Computed values

bare W(110), reaction Mo(MeCp)(CO)2(NO) → O* + C8H7MoNO2* (Mo(MeCp)(CO)2(NO) = dicarbonyl(methylcyclopentadienyl)(nitrosyl)molybdenum) at a full inhibitor layer of (dimethylamino)trimethylsilane (bound by SiMe3(NMe2) → SiC5H14N* + ½ H2; 2.0 per nm²), less one molecule per cell,, 1.48 nm² cell, gas at 10 Pa by transition-state theory on rev-vdW-DF2//r2SCAN+rVV10 (remark: not checked against measurements; an upper limit; with estimated vibrations) -> base-10 logarithm of the per-site net rate in s⁻¹ at 150 °C, assuming no competing reactions 4.2, base-10 logarithm of the per-site net rate in s⁻¹ at 250 °C, assuming no competing reactions 4.2, base-10 logarithm of the per-site net rate in s⁻¹ at 350 °C, assuming no competing reactions 4.1
amorphous SiO2 with 4.1 OH per nm², reaction C5H13O2Si* + H* → C3H8 + C2H6O2Si* at a full inhibitor layer of trimethoxy(propyl)silane (bound by Si(nPr)(OMe)3 + H* → SiC5H13O2* + CH4O; 2.8 per nm²), 1.45 nm² cell by transition-state theory on r2SCAN+rVV10 (remark: this method missed its lab check on layers' densities and losses; a higher saddle may lie on the way; one patch of a glass that a learned potential made; the loss may only thin the layer; the slab has a lower form) -> base-10 logarithm of the per-site net rate in s⁻¹ at 150 °C, assuming no competing reactions -17.2, base-10 logarithm of the per-site net rate in s⁻¹ at 250 °C, assuming no competing reactions -11.5, base-10 logarithm of the per-site net rate in s⁻¹ at 350 °C, assuming no competing reactions -7.6, base-10 logarithm of the per-site net rate in s⁻¹ at 450 °C, assuming no competing reactions -4.8
amorphous Si3N4 with 4.3 NH2 and 4.3 NH per nm², reaction [C2H3O2]* + HfI4 → I* + [C2H3O2]HfI3 at a full inhibitor layer of acetic acid (bound by AcOH + NH2* → C2H3O2* + NH3; 4.3 per nm²), 1.16 nm² cell, gas at 10 Pa by transition-state theory on optB88-vdW//r2SCAN+rVV10 (remark: not checked against measurements; its edge-sharing tetrahedra may be unusually reactive; one patch of a glass that a learned potential made; the slab has a lower form; with estimated vibrations) -> base-10 logarithm of the per-site net rate in s⁻¹ at 150 °C, assuming no competing reactions -19.2, base-10 logarithm of the per-site net rate in s⁻¹ at 250 °C, assuming no competing reactions -15.2, base-10 logarithm of the per-site net rate in s⁻¹ at 350 °C, assuming no competing reactions -13.1
clean (0001) facet of Ru, reaction Ru(cymene)(chd) → Ru(cymene)* + chd* (Ru(cymene)(chd) = (1,3-cyclohexadiene)(p-cymene)ruthenium), surface cell area 1.01 nm², p = 10 Pa by transition-state theory on r2SCAN+rVV10 (remark: this method missed its lab check on sticking probabilities; a higher saddle may lie on the way; crowded by its periodic images; the adsorbed molecule has a nearly broken bond) -> base-10 logarithm of the per-site net rate in s⁻¹ at 150 °C, assuming no competing reactions 4.2, base-10 logarithm of the per-site net rate in s⁻¹ at 250 °C, assuming no competing reactions 4.1, base-10 logarithm of the per-site net rate in s⁻¹ at 350 °C, assuming no competing reactions 4.1, base-10 logarithm of the per-site net rate in s⁻¹ at 450 °C, assuming no competing reactions 4.0
amorphous HfO2 with 6.7 OH per nm², reaction PH3 → PH2* + H*, 1.19 nm² cell, gas at 10 Pa by transition-state theory on ωB97M-V//r2SCAN+rVV10 (remark: r2SCAN+rVV10 missed its lab check on sticking probabilities; a lower path may exist; one patch of a glass that a learned potential made; other bonds change too; the product can fall back, so it assumes a further step that takes 1 s; with estimated vibrations) -> base-10 logarithm of the per-site net rate in s⁻¹ at 150 °C, assuming no competing reactions -27.0, base-10 logarithm of the per-site net rate in s⁻¹ at 250 °C, assuming no competing reactions -24.1, base-10 logarithm of the per-site net rate in s⁻¹ at 350 °C, assuming no competing reactions -22.1, base-10 logarithm of the per-site net rate in s⁻¹ at 450 °C, assuming no competing reactions -20.7
a-Al₂O₃ (7.2 OH/nm²), reaction MoF6 → MoF5* + F* at a full inhibitor layer of ethanol (bound by EtOH + OH* → C2H5O* + H2O; 5.4 per nm²), surface cell area 1.11 nm², p = 10 Pa by transition-state theory on rev-vdW-DF2//r2SCAN+rVV10 (remark: not checked against measurements; one patch of a glass that a learned potential made; the product can fall back, so it assumes a further step that takes 1 s; the slab has a lower form; with estimated vibrations) -> base-10 logarithm of the per-site net rate in s⁻¹ at 250 °C, assuming no competing reactions -16.0, base-10 logarithm of the per-site net rate in s⁻¹ at 400 °C, assuming no competing reactions -15.3, base-10 logarithm of the per-site net rate in s⁻¹ at 550 °C, assuming no competing reactions -14.8